Li2ZnSb (F-43m): calculated and measured properties

Density: calculated: r²SCAN 4.45 g/cm³; r²SCAN+rVV10 4.51 g/cm³ | lab: 4.93 g/cm³ (CuHg2Ti type, Zn/Li disordered on two sites, X-ray diffraction)